Simulation summary

compound & space group & functional & result \\
\hline
tetragonal Y$_2$MgAu$_4$Si$_3$ & P$\bar{4}$m2 & DFT (r2SCAN) & absorptive part of the interband relative permittivity at 3 eV 13; absorptive part of the interband relative permittivity at 5 eV 8.0 \\
ZrRuGa & P-62m & DFT (r2SCAN) & absorptive part of the interband relative permittivity at 0.5 eV 58; absorptive part of the interband relative permittivity at 0.75 eV 33; absorptive part of the interband relative permittivity at 1 eV 36; absorptive part of the interband relative permittivity at 1.25 eV 29; absorptive part of the interband relative permittivity at 1.5 eV 21; absorptive part of the interband relative permittivity at 2 eV 16 \\
Ba4IrBr4 & C2/m & r2SCAN+rVV10 & absorptive part of the interband relative permittivity at 3 eV 5.6; absorptive part of the interband relative permittivity at 5 eV 3.0 \\
orthorhombic Y$_2$Ni$_4$Sn$_3$ & Cmce & DFT (r2SCAN) & absorptive part of the interband relative permittivity at 0.5 eV 74; absorptive part of the interband relative permittivity at 0.75 eV 50; absorptive part of the interband relative permittivity at 1 eV 35; absorptive part of the interband relative permittivity at 1.25 eV 29; absorptive part of the interband relative permittivity at 1.5 eV 20; absorptive part of the interband relative permittivity at 2 eV 14 \\
orthorhombic Hf$_2$MoB$_2$ & Immm & DFT (r2SCAN) & absorptive part of the interband relative permittivity at 3 eV 14; absorptive part of the interband relative permittivity at 5 eV 8.7 \\
monoclinic ZrTa$_3$N$_6$ & P2$_1$/m & DFT (r2SCAN) & absorptive part of the interband relative permittivity at 0.5 eV 19; absorptive part of the interband relative permittivity at 0.75 eV 12; absorptive part of the interband relative permittivity at 1 eV 8.2; absorptive part of the interband relative permittivity at 1.25 eV 7.5; absorptive part of the interband relative permittivity at 1.5 eV 5.9; absorptive part of the interband relative permittivity at 2 eV 3.9 \\
tetragonal YV$_2$Ge$_2$ & I4/mmm & DFT (r2SCAN) & absorptive part of the interband relative permittivity at 0.5 eV 27; absorptive part of the interband relative permittivity at 0.75 eV 27; absorptive part of the interband relative permittivity at 1 eV 23; absorptive part of the interband relative permittivity at 1.25 eV 23; absorptive part of the interband relative permittivity at 1.5 eV 23; absorptive part of the interband relative permittivity at 2 eV 23 \\
monoclinic Ba$_2$Cd$_3$In & Cm & DFT (r2SCAN) & absorptive part of the interband relative permittivity at 3 eV 11; absorptive part of the interband relative permittivity at 5 eV 3.4 \\
orthorhombic Sc$_2$IrAuGa$_4$ & Amm2 & DFT (r2SCAN) & absorptive part of the interband relative permittivity at 0.5 eV 45; absorptive part of the interband relative permittivity at 0.75 eV 26; absorptive part of the interband relative permittivity at 1 eV 24; absorptive part of the interband relative permittivity at 1.25 eV 26; absorptive part of the interband relative permittivity at 1.5 eV 27; absorptive part of the interband relative permittivity at 2 eV 22 \\
hexagonal LaSi$_2$ & P6/mmm & DFT (r2SCAN) & absorptive part of the interband relative permittivity at 0.5 eV 35; absorptive part of the interband relative permittivity at 0.75 eV 38; absorptive part of the interband relative permittivity at 1 eV 43; absorptive part of the interband relative permittivity at 1.25 eV 39; absorptive part of the interband relative permittivity at 1.5 eV 23; absorptive part of the interband relative permittivity at 2 eV 14 \\
cubic MnCoNiSi & F$\bar{4}$3m & DFT (r2SCAN) & absorptive part of the interband relative permittivity at 3 eV 9.0; absorptive part of the interband relative permittivity at 5 eV 11 \\
cubic CaLaPdAg & F$\bar{4}$3m & DFT (r2SCAN) & absorptive part of the interband relative permittivity at 0.5 eV 75; absorptive part of the interband relative permittivity at 0.75 eV 34; absorptive part of the interband relative permittivity at 1 eV 12; absorptive part of the interband relative permittivity at 1.25 eV 6.5; absorptive part of the interband relative permittivity at 1.5 eV 9.0; absorptive part of the interband relative permittivity at 2 eV 14 \\